Computed values

Q: What does r2SCAN give for RuZnGe4 (I4/mcm)?
A: The reflectance (450 nm) is 57 %, the reflectance (550 nm) is 56 %, the reflectance (633 nm) is 58 % and the reflectance (650 nm) is 59 %.

Task: estimate the r2SCAN result for BaAl2P2 (P21/c).
Answer: distance to the next valence band 0.20 eV

Q: What does r2SCAN give for Mg6Pd5Pt (Cmmm)?
A: The absorption of a small sphere in water (400 to 700 nm) is 28 μm²/μm³ and the absorption of a small sphere in water (700 to 1350 nm) is 3.3 μm²/μm³.

Task: estimate the r2SCAN result for CsHoW2O8 (P-3m1).
Answer: distance to the next valence band 0.00 eV